Mg2Y2Rh4SnSi3 (space group P1) by HISS => electronic density of states near the Fermi level (within about 0.4 eV) 0.329 states/eV per atom
Cu7 Pt5 (space group Cm, No. 8) by TM => electronic density of states near the Fermi level (within about 0.4 eV) 0.632 states/eV per atom
tantalum disulphide (space group P6̄m2, No. 187) by DFT-LDA => electronic density of states near the Fermi level (within about 0.4 eV) 0.658 states/eV per atom
HfTi2Si3 (space group C2/c) by HSE => electronic density of states near the Fermi level (within about 0.4 eV) 0.304 states/eV per atom
In1 La4 Mg3 Zn4 (space group Pm, No. 6) by HISS => electronic density of states near the Fermi level (within about 0.4 eV) 0.602 states/eV per atom
La1 Mg2 Ni9 (space group R3̄m, No. 166) by LAK => electronic density of states near the Fermi level (within about 0.4 eV) 0.791 states/eV per atom
Ag1 Au1 In4 (space group Amm2, No. 38) by BEEF-vdW => electronic density of states near the Fermi level (within about 0.4 eV) 0.352 states/eV per atom
C1 Mo1 W1 (space group Pca2₁, No. 29), uniaxial strain ε = +1.6% along [001] by vdW-DF2 => electronic density of states near the Fermi level (within about 0.4 eV) 0.544 states/eV per atom
Cu2 Mn1 Zn1 (space group P4/mmm, No. 123) by r²SCAN => electronic density of states near the Fermi level (within about 0.4 eV) 0.421 states/eV per atom, largest single-site spin moment (m_max) 3.731 μB
Cu12 In1 Sn2 (space group I4/m, No. 87) by GGA-PBEsol => electronic density of states near the Fermi level (within about 0.4 eV) 0.264 states/eV per atom
TaPt6Pb (space group Amm2), -0.5% biaxial strain in the (100) plane by r²SCAN => electronic density of states near the Fermi level (within about 0.4 eV) 0.492 states/eV per atom, strain energy Es 0.652 meV per atom, ⟨σ∥⟩ (tension positive) -1.242 GPa
P1 Ru6 Sn5 (space group Immm, No. 71) by HSE => electronic density of states near the Fermi level (within about 0.4 eV) 0.360 states/eV per atom
Mn2Cd5Ga (space group Pbam) by MS0 => electronic density of states near the Fermi level (within about 0.4 eV) 0.460 states/eV per atom, DOS spin polarization near EF -33.39 %, largest single-site spin moment (m_max) 4.020 μB
As2 Ba2 Mn1 O2 Zn2 (space group I4/mmm, No. 139), AFM stacking of FM (001) layers by N12 => electronic density of states near the Fermi level (within about 0.4 eV) 0.323 states/eV per atom, largest single-site spin moment (m_max) 3.903 μB
Al2 Ni9 Si1 (space group P4/mmm, No. 123), pressurized to 6 GPa by SCAN => electronic density of states near the Fermi level (within about 0.4 eV) 0.848 states/eV per atom
platinum ditelluride (space group Pnma, No. 62) by SCAN => electronic density of states near the Fermi level (within about 0.4 eV) 0.380 states/eV per atom